compound, system, method, remark, frequency of the soft mode polarized along a [cm^-1], soft-mode frequency along the b axis [cm^-1], c-axis soft-mode frequency [cm^-1], soft-mode share of the a-axis lattice permittivity, fraction of the b-axis ionic permittivity due to the soft mode, proportion of the ionic dielectric response along c arising from the soft phonon
perovskite-structured SrZrO₃, "Pnma phase, (110) film biaxially strained by -2%, pseudocubic setting with a ≤ b", r2SCAN+rVV10, this method missed its lab check; r2SCAN+rVV10 missed a lab check of how strain shifts anatase's soft mode, 158, 158, 150, 0.12, 0.12, 0.25
rutile polymorph of TiO₂, "(001) film of P42/mnm symmetry, in-plane lattice interpolated 25% of the way from unstrained to RuO₂, rutile prototype axes a ≤ b", r2SCAN+rVV10, this method missed its lab check; r2SCAN+rVV10 missed a lab check of how strain shifts anatase's soft mode; undoped rutile TiO2 comes out much too soft, 125, 125, 119, 0.98, 0.98, 1
TiO₂ in the rutile structure with Sn occupying 1 of the Ti sites in 8 formula units, "(110) thin film strained to match IrO₂ in plane, space group P1, a ≤ b in the ideal rutile setting", LDA, "the same calculation in r2SCAN+rVV10 missed its lab check; the cell is polar, so this may be a frozen ferroelectric's response; r2SCAN+rVV10 missed a lab check of how strain shifts anatase's soft mode; undoped rutile TiO2 comes out much too soft", 34, 34, 34, 0.53, 0.54, 0.11
rutile TiO2 with 1 Y for Ti and 1 interstitial H in 8 formula units, "lowest arrangement found, stress-free, space group P1, the ideal rutile cell's axes a ≤ b", LDA, the same calculation in r2SCAN+rVV10 missed its lab check; undoped rutile TiO2 comes out much too soft, 184, 184, 108, 0.18, 0.34, 0.31
perovskite BaTiO3 with 5 Sn for Ti in 8 formula units, "one quasi-random cell, stress-free, space group Amm2, pseudocubic axes a ≤ b ≤ c", LDA, the same calculation in r2SCAN+rVV10 missed its lab check, 145, 233, 233, 0.15, 0.10, 0.10
perovskite-type CaTiO₃ in which niobium replaces 1 of the titanium atoms and nitrogen replaces 1 of the oxygen atoms in 8 formula units, "lowest-energy configuration found, zero stress, space group P1, pseudocubic axes with a ≤ b ≤ c", LDA, "the same calculation in r2SCAN+rVV10 missed its lab check; functionals disagree on how polar it is; the cell is polar, so this may be a frozen ferroelectric's response", 112, 75, 81, 0.10, 0.41, 0.17
Y-doped rutile TiO₂ with 2 Y replacing Ti and 1 O vacancy per 8 formula units, "(110) film at a biaxial strain of -2%, lowest-energy atomic arrangement found, space group P1, ideal rutile basis with a ≤ b", r2SCAN+rVV10, "this method missed its lab check; for one orientation of the dopants; the cell is polar, so this may be a frozen ferroelectric's response; r2SCAN+rVV10 missed a lab check of how strain shifts anatase's soft mode; undoped rutile TiO2 comes out much too soft", 24, 24, 73, 0.20, 0.10, 0.13
B1-SrO/B1-BaO (111) superlattice, "alternating 2 and 1 cation layers, zero stress, space group P3̄m1, pseudocubic axes with a ≤ b ≤ c", r2SCAN+rVV10, this method missed its lab check, 184, 184, 184, 0.60, 0.60, 0.60
Zn-doped anatase TiO₂ with 1 Zn substituting for Ti and 1 oxygen vacancy per 12 formula units, "lowest-energy configuration found, zero stress, space group Cm, ideal anatase axes with a ≤ b", LDA, the same calculation in r2SCAN+rVV10 missed its lab check, 252, 118, 358, 0.29, 0.12, 0.26
TiO₂ in the rutile structure with Al on 1 of the Ti sites and F on 1 of the O sites in 8 formula units, "pseudomorphic (110) film on SnO₂, lowest-energy arrangement identified, space group P1, parent rutile axes, a ≤ b", PBEsol, "the same calculation in r2SCAN+rVV10 missed its lab check; the cell is polar, so this may be a frozen ferroelectric's response; r2SCAN+rVV10 missed a lab check of how strain shifts anatase's soft mode; undoped rutile TiO2 comes out much too soft", 71, 71, 71, 0.20, 0.14, 0.15
(111)-oriented SrTiO₃/CaZrO₃ perovskite superlattice, "1 and 1 cation planes in turn, stress-free, space group Pc, pseudocubic axes a ≤ b ≤ c", LDA, "the same calculation in r2SCAN+rVV10 missed its lab check; the cell is polar, so this may be a frozen ferroelectric's response; omits the quantum motion that keeps real SrTiO3 non-polar", 134, 197, 197, 0.20, 0.26, 0.26
perovskite-type BaTiO₃ in which tin replaces 6 of the titanium atoms in 8 formula units, "stress-free crystal modeled by one SQS with P4mm symmetry, pseudocubic lattice constants a ≤ b ≤ c", PBEsol, the same calculation in r2SCAN+rVV10 missed its lab check, 124, 124, 124, 0.18, 0.18, 0.26
rutile polymorph of TiO₂, "(110) film at -2% biaxial strain, space group Imma, the ideal rutile cell's axes a ≤ b", PBEsol, the same calculation in r2SCAN+rVV10 missed its lab check; r2SCAN+rVV10 missed a lab check of how strain shifts anatase's soft mode; undoped rutile TiO2 comes out much too soft, 110, 110, 101, 0.24, 0.24, 0.44
anatase TiO2 with 4 In for Ti and 4 Sb for Ti in 8 formula units, "lowest arrangement found, stress-free, space group I-4m2, the ideal anatase cell's axes a ≤ b", PBEsol, the same calculation in r2SCAN+rVV10 missed its lab check, 230, 230, 229, 0.60, 0.60, 0.41
rutile TiO2 with 2 Al for Ti and 1 O vacancy in 16 formula units, "lowest arrangement found, (100) film at -1% biaxial strain, space group Cm, the ideal rutile cell's axes", LDA, the same calculation in r2SCAN+rVV10 missed its lab check; the rutile cell can't hold a distortion that may lower it; r2SCAN+rVV10 missed a lab check of how strain shifts anatase's soft mode; undoped rutile TiO2 comes out much too soft, 88, 88, 80, 0.37, 0.30, 0.44
"(Al, H) co-doped rutile TiO₂ (1 Ti-site Al and 1 interstitial H in 8 f.u.)", "(110) film at a biaxial strain of 0%, lowest-energy atomic arrangement found, space group P1, ideal rutile basis with a ≤ b", r2SCAN+rVV10, "this method missed its lab check; the cell is polar, so this may be a frozen ferroelectric's response; r2SCAN+rVV10 missed a lab check of how strain shifts anatase's soft mode; undoped rutile TiO2 comes out much too soft", 127, 102, 109, 0.16, 0.23, 0.25
Be-doped rock-salt MgO (1 Be replacing Mg in 16 formula units), "(001) thin film at a biaxial misfit strain of -1%, Cm symmetry, a ≤ b in pseudocubic notation", LDA, the same calculation in r2SCAN+rVV10 missed its lab check; r2SCAN+rVV10 missed a lab check of how strain shifts anatase's soft mode, 396, 396, 365, 0.11, 0.11, 0.21
perovskite-structured KTaO₃, "P4mm phase, (001) film, biaxial strain of -1%, a ≤ b in pseudocubic notation", PBEsol, "the same calculation in r2SCAN+rVV10 missed its lab check; functionals disagree on how polar it is; the cell is polar, so this may be a frozen ferroelectric's response; r2SCAN+rVV10 missed a lab check of how strain shifts anatase's soft mode; the soft mode is very sensitive to the pseudopotentials", 137, 137, 132, 0.80, 0.80, 0.85
Ruddlesden-Popper Sr₄Ti₃O₁₀ with 4 Sr replaced by Ca per 2 formula units, "lowest arrangement found, stress-free, space group Aea2, the ideal Ruddlesden-Popper cell's axes a ≤ b", PBEsol, "the same calculation in r2SCAN+rVV10 missed its lab check; the Ruddlesden-Popper cell can't hold tilts that may lower it; the cell is polar, so this may be a frozen ferroelectric's response", 90, 90, 189, 0.14, 0.14, 0.33
perovskite-type SrTiO₃ in which lanthanum replaces 1 of the strontium atoms and aluminum replaces 1 of the titanium atoms in 4 formula units, "lowest arrangement found, (111) film at -2% biaxial strain, space group P1, pseudocubic axes a ≤ b ≤ c", LDA, "the same calculation in r2SCAN+rVV10 missed its lab check; for one orientation of the dopants; the cell is polar, so this may be a frozen ferroelectric's response; r2SCAN+rVV10 missed a lab check of how strain shifts anatase's soft mode; omits the quantum motion that keeps real SrTiO3 non-polar", 181, 146, 192, 0.37, 0.48, 0.46
rutile TiO2 with 1 Y for Ti and 1 F for O in 8 formula units, "lowest arrangement found, stress-free, space group Cm, the ideal rutile cell's axes a ≤ b", r2SCAN+rVV10, this method missed its lab check; undoped rutile TiO2 comes out much too soft, 177, 177, 117, 0.62, 0.62, 0.26
(001) TiO₂/SiO₂ SL (anatase), "alternating 1 and 1 cation layers, stress-free, space group I4̄m2, axes of the ideal anatase cell with a ≤ b", r2SCAN+rVV10, this method missed its lab check, 390, 390, 463, 0.28, 0.28, 0.65
rutile TiO2 with 2 Al for Ti and 1 O vacancy in 16 formula units, "lowest arrangement found, (110) film strained 50% of the way to the lattice of SnO2, space group Cm, the ideal rutile cell's axes a ≤ b", LDA, "the same calculation in r2SCAN+rVV10 missed its lab check; the rutile cell can't hold a distortion that may lower it; for one orientation of the dopants; the cell is polar, so this may be a frozen ferroelectric's response; r2SCAN+rVV10 missed a lab check of how strain shifts anatase's soft mode; undoped rutile TiO2 comes out much too soft", 53, 53, 62, 0.49, 0.49, 0.38
perovskite-structured NaTaO₃, "Pnma, stress-free, axes apc ≤ bpc ≤ cpc", PBEsol, the same calculation in r2SCAN+rVV10 missed its lab check; the soft mode is very sensitive to the pseudopotentials, 83, 83, 96, 0.52, 0.52, 0.92